Simulation summary

Compound & Space group & Case & experimental value & Theory & Remark & Result \\
\hline
chalcopyrite CuInS2 & I-42d, no. 122 & temperature: 300 & thermal conductivity = 0.037 W/(cm K) (chalcopyrite) & r²SCAN & - & r2SCAN Boltzmann-transport lattice thermal conductivity κl along the best-conducting direction at 300 K 9.58 W/mK; directionally averaged lattice thermal conductivity κl at 300 K for a monoisotopic composition (Peierls–Boltzmann equation, r2SCAN) 9.13 W/mK; four-phonon (4ph) share of scattering among the phonons responsible for heat transport at 300 K from the Peierls–Boltzmann equation in r2SCAN 22.1 %; κ-weighted median phonon MFP (r2SCAN, BTE, 300 K) 221.5 nm; lattice thermal conductivity along the a axis at 300 K from the Boltzmann transport equation with r2SCAN 8.86 W/mK; component of the lattice thermal conductivity tensor along b at 300 K (DFT-r2SCAN, BTE) 8.86 W/mK \\
MgHgTe2 & I-42d, no. 122 & temperature: 300, mass of: Mg, mass: 200.6 & - & Boltzmann equation in r²SCAN+rVV10, with Mg's mass set to 200.6 & - & orientation-averaged phonon thermal conductivity at 300 K from the Boltzmann transport equation using r²SCAN and a modified mass for one element 0.93 W/mK; r2SCAN Boltzmann-transport lattice thermal conductivity κl along the best-conducting direction at 300 K after mass substitution on one element 0.97 W/mK; smallest principal component of the lattice thermal conductivity tensor at 300 K from the Boltzmann transport equation with r²SCAN and a modified mass for one element 0.92 W/mK; lattice thermal conductivity anisotropy κ_max/κ_min at 300 K with one element's mass changed (BTE, r2SCAN) 1.06; isotopically pure average lattice thermal conductivity at 300 K (r2SCAN, BTE, one element's mass changed) 0.94 W/mK; mean phonon Γ/ω at 300 K (r2SCAN BTE, atomic mass of one species altered) 3.51 % \\
Sn3S4 & C2/m, no. 12 & scheme: MBD-FI, parts: layers & - & HSE06+MBD-FI (on r²SCAN+rVV10's structures) & - & interlayer binding energy (HSE06+MBD-FI) 24.6 meV/Å² \\
Pd3Pb2Sb(100) slab & Cmc2_1, no. 36 & - & - & r²SCAN+rVV10 & - & surface energy γ 1.0 J/m^2 \\
CrNbO4 & C2/m & temperature: 300, mass of: Nb, mass: 180.9 & - & Boltzmann equation in r²SCAN+U, with Nb's mass set to 180.9 & without scattering by spins & Tr(κph)/3 at T = 300 K from the phonon Boltzmann equation at the r2SCAN+U level, with one atomic species assigned a different mass 20.48 W/mK; κL along the highest-κL direction with one element's mass modified (BTE, r²SCAN+U, 300 K) 29.13 W/mK; lattice thermal conductivity along the least conductive direction at 300 K (BTE, r2SCAN+U, atomic mass of one element modified) 15.32 W/mK; r²SCAN+U Boltzmann-transport phonon thermal conductivity anisotropy factor (maximum/minimum) at 300 K with one element's atomic mass altered 1.90; directionally averaged lattice thermal conductivity of the isotopically pure crystal at 300 K from the Boltzmann transport equation using r²SCAN+U, with an altered atomic mass for one element 20.51 W/mK; κ_lat(300 K) along the a axis from the BTE with r2SCAN+U force constants and mass substitution on one element 16.15 W/mK \\
Y2IrGa & P2_1/m, no. 11 & - & - & r²SCAN & - & computed band gap 0.0 eV \\
Hf4CuSi4 & C2/m & (114) surface & - & r²SCAN & - & WF 4.3 eV \\
Rb2Cr2O7 & C2/c & (001) surface, no spin & - & r²SCAN & - & surface energy γ 0.2 J/m^2 \\
Ba2PtIn3 & Cm, no. 8 & - & - & r²SCAN & - & formation energy -0.7 eV atom⁻¹ \\
Sc3P2Te & P6_3/mmc, no. 194 & - & - & r²SCAN & - & average interband ε2 from 800 to 2500 nm 11.6; ⟨σ_abs⟩/V over the 700–1350 nm band for a small sphere in H₂O 7.3 μm² per μm³; ⟨σ_abs⟩/V over the 400–700 nm band for a small sphere in H₂O 11.9 μm² per μm³ \\
Ba2ZnWO6 & Fm-3m, no. 225 & - & - & r²SCAN+U & - & density ρ 7.66 g/cm³; decomposition energy ΔEd (compound minus competing phases) -17 meV per atom \\
BaMnPF & P4/nmm, no. 129 & wavelength: 248 & - & HSE06 with independent particles & - & optical absorption coefficient at 248 nm (HSE06 bands) 72.94 per μm; ε∞ (HSE06-IPA) 5.91 \\
YCrO3 & Pnma, no. 62 & - & - & r²SCAN+U, with HSE06's ε∞ & - & highest optical phonon frequency for q → 0 including the nonanalytic term 730 cm-1; highest principal index of refraction 2.16 \\
Li2Pd2Ge & R-3m, no. 166 & - & - & r²SCAN & - & formation energy -0.5 eV atom⁻¹ \\
Sc6IrO12 & R-3, no. 148 & - & - & r²SCAN & - & maximum local magnetic moment 1.18 Bohr magnetons; volume magnetization μ0M 0.00 T; FM stabilisation energy against the most favourable competing order -4 meV per magnetic atom \\
Rh2Si & Pnma, no. 62 & - & - & r²SCAN+rVV10 & - & energy width of the hyperbolic regime 0.00 eV; C* value in CIELAB colour space 5; color coordinate L* 80; red–green coordinate a* 0.00; CIELAB b* 5; lowest plasma energy Ep over electric-field directions 2.95 eV \\